{"compound": "monoclinic Ti2Tl2O5", "space_group": "C2/m", "method": "r2SCAN", "largest principal effective mass of holes [m_e]": 4.78, "splitting between the top two valence bands at the VBM [eV]": 0.17, "minimum CB to CB+1 separation ΔE_min around the CBM [eV]": 0.78, "minimum VB1–VB2 splitting over states near the VBM [eV]": 0.00}
{"compound": "α-palladous chloride", "space_group": "Pnnm", "method": "r2SCAN+rVV10", "largest principal effective mass of holes [m_e]": 3.85, "splitting between the top two valence bands at the VBM [eV]": 0.24, "minimum CB to CB+1 separation ΔE_min around the CBM [eV]": 0.33, "minimum VB1–VB2 splitting over states near the VBM [eV]": 0.00, "maximum electron or hole effective mass over all directions [m_e]": 6.42, "greater of the density-of-states masses m_de and m_dh [m_e]": 3.26}
{"compound": "wurtsalt ZnZrN2", "space_group": "P3m1", "method": "r2SCAN", "largest principal effective mass of holes [m_e]": 1.61, "splitting between the top two valence bands at the VBM [eV]": 0.00, "minimum CB to CB+1 separation ΔE_min around the CBM [eV]": 1.56, "minimum VB1–VB2 splitting over states near the VBM [eV]": 0.00, "energy of the lowest opposite-spin conduction state above the conduction band minimum [eV]": 0.00, "depth of the highest opposite-spin valence state below the valence band maximum [eV]": 0.00}
{"compound": "triclinic InHg2Se3I", "space_group": "P1", "method": "r2SCAN+rVV10", "largest principal effective mass of holes [m_e]": 4.04, "splitting between the top two valence bands at the VBM [eV]": 0.21, "minimum CB to CB+1 separation ΔE_min around the CBM [eV]": 1.41, "minimum VB1–VB2 splitting over states near the VBM [eV]": 0.14, "energy of the lowest opposite-spin conduction state above the conduction band minimum [eV]": 0.00, "depth of the highest opposite-spin valence state below the valence band maximum [eV]": 0.00}